DFT-HSE06 run on C (Fd-3m), In on C's site, charge +1, spin 1, about C3v symmetry, nucleus: C with 3 C at 1.50 Å and 1 In at 1.88 Å, 3.14 Å from the atom with the most spin finished: ¹³C Fermi contact term a = -4.47 MHz, axial component b of the carbon-13 hyperfine tensor (A∥ = a + 2b) = -0.92 MHz, Voronoi spin population of the atom = 0.000 electrons, net s-electron spin within the atom's projector augmented-wave sphere = -0.001 electrons, atomic p spin population ρp (PAW sphere) = -0.001 electrons
PBEsol ΔSCF on r²SCAN+rVV10 geometries run on pristine (10-10)-oriented slab of wurtzite-phase ZnO, Cl atom (in Cl3Si; bonded to Si; one of 2 alike) of the adsorbed product of the step SiCl3* → SiCl2* + Cl* (earlier: Si2Cl6 dissociates at its bond to SiCl3; SiCl3 = trichlorosilyl), adsorbate coverage of 0.75 per nm² (remark: its lab check passed, but had no case like this; the product may have lower forms) finished: Cl 2p3/2 binding energy (referenced to the vacuum level of the adsorbate-free surface, calibrated to one measured line) = 204.34 eV
DFT-r2SCAN run on aluminium arsenide (AlAs) (F-43m, No. 216), [110] compression with full transverse and shear relaxation finished: lateral strain in the [001] direction at 0.8% axial compression = 0.4 %, lateral strain in the [001] direction at 2% axial compression = 0.9 %, lateral strain in the [001] direction at 4% axial compression = 1.8 %, lateral strain in the [001] direction at 6% axial compression = 2.6 %, lateral strain in the [001] direction at 8% axial compression = 3.4 %, lateral strain in the [001] direction at 10% axial compression = 4.2 %
r²SCAN-D4/SMD//B3LYP-D4 run on the aqueous cleavage of the Ga-N bond of GaCl2(H2O)-NHGa(OH)2(H2O) (a cluster model of GaN) by HCl, 3 further explicit waters, etchant at 1 mol/L, its parts already together, a path on which the metal first binds the new group (remark: this method missed its lab check; includes the metal's uptake of water; the metal may hold too few waters; forms with a further bridge, which can be much lower, were left out) finished: Gibbs free energy of the reactant complex relative to the separated reactants at 25 °C = -22.4 kJ/mol, G(TS1) − G(separated reactants) for Ga–Cl formation at 25 °C = 4.0 kJ/mol, intermediate free energy referenced to the free reactants (bond not yet broken, entering group other than water bonded to the metal, 25 °C) = -31.3 kJ/mol, G_rel(TS2) at 25 °C (Ga–N bond rupture, isolated reactants = 0) = 34.0 kJ/mol, product-complex free energy at 25 °C, referenced to the free reactants = -51.9 kJ/mol
rev-vdW-DF2 run on clean RuO2(110), ordered monolayer of the amine C18H39N (R-NH2 → RNH2*, R = octadecyl), 3.4 × 10¹⁴ molecules/cm², 2 per cell (remark: not checked against measurements; r2SCAN+rVV10's magnetism here may be an artefact; without spin, though the layer may be magnetic) finished: energy of reaction per attached molecule starting from the unfunctionalised substrate and the gas (negative if downhill) = -3.35 eV, reaction energy per unit area relative to the uncoated surface and gas-phase molecules (negative = favorable) = -11.4 eV/nm²
BEEF-vdW on rev-vdW-DF2 geometries run on clean GaN(10-10), ordered monolayer of the thiol C11H22S (R-SH → RS* + H*, R = undec-10-enyl, H* on a surface anion) (remark: this kind of calculation missed its lab check) finished: most favourable monolayer density in terms of energy per molecule (of 2.43, 3.04 and 4.06) = 2.43 molecules/nm²
RPBE//rev-vdW-DF2 run on SiHCl3 on the Si-terminated PtSi(011) surface (axes b < a < c) with a precoverage of 17.7 Pt per nm², lateral cell area: 1.58 nm² (remark: the same calculation in rev-vdW-DF2 missed its lab check on clean surfaces; an adsorbed state may be short-lived; it may split as it lands; it binds differently on the clean surface) finished: shift in adsorption energy vs. the clean surface (positive if weaker) = 0.08 eV
DFT-r2SCAN run on amorphous In-Ga-Zn-O (In:Ga:Zn = 4:2:3), O atom (bonded to 1 Ga and 3 Zn; 2.71 Å from the defect) at an O vacancy holding one H (charge -1; as H on metal; the missing O was bonded to 2 In and 2 Zn; nearest metals In at 1.7 Å, In at 2.1 Å, Zn at 2.3 Å, Zn at 2.3 Å and In at 3.2 Å) (remark: not checked against measurements; a learned potential made the glass; metals trap two of the electrons, and in HSE06 such forms are almost never as stable as charge +1; without the cell's charged background, about 0.2 eV higher per unit of positive charge; with the core hole its sign may differ) finished: initial-state O 1s core-level binding energy shift relative to the O average in the defect-free film = 0.31 eV, O 1s BE shift (initial state only, same atom, defective minus pristine) = 0.18 eV
r²SCAN+rVV10 run on Si44O66 model of amorphous SiOₓ with x = 1.5, one NH3 molecule, at one cell's bottleneck, in a ring of 8 Si and 7 O atoms, centred 1.72 Å from the nearest atom of the undisturbed glass, closest contact H to O 1.90 Å (remark: the glass is a bond-switching model; for the intact gas, which may also react with the glass) finished: hop distance over the barrier = 4.3 Å, net displacement of the most displaced host atom in the barrier-crossing event = 0.5 Å, diffusion barrier of that individual hop from its less stable site, with coarser settings = 0.94 eV, barrier height of that single hop above the lower of its two minima, at coarser numerical settings = 1.04 eV
r²SCAN+rVV10 run on pristine anatase TiO2(101), C atom (bonded to O and 2 C) of intact adsorbed hexafluoroacetylacetone (enol), adsorbate coverage of 0.86 per nm² (remark: at best metastable, as a reacted form is lower) finished: C–O bond length = 1.33 Å, C-C bond length (min) = 1.34 Å, maximum C–C bond length = 1.51 Å, height above the topmost non-hydrogen atom of the adsorbate-free surface = 1.9 Å
RPBE on rescaled r²SCAN geometries run on tantalum diboride (TaB2) (P6/mmm, No. 191), O at a vacancy trap on the Ta sublattice (remark: not checked against measurements; the real crystal is probably full of vacancies, unlike this ideal one) finished: log10 of the vacancy-to-host-atom ratio at which half of the oxygen is trapped at 100 °C = -14.3, log10 of the vacancy-to-host-atom ratio at which half of the oxygen is trapped at 400 °C = -8.3, log10 of the vacancy-to-host-atom ratio at which half of the oxygen is trapped at 800 °C = -5.6
DFT-HSE06 run on diamond cubic elemental silicon, substitutional Zn neighboring substitutional Bi, q = 0, S = 1/2, approximate Cs symmetry (remark: probably depends on the cell's size) finished: summed spin population Σρ(Bi) = 0.01 electrons, summed spin population Σρ(Si) = 0.88 electrons, summed spin population Σρ(Zn) = 0.12 electrons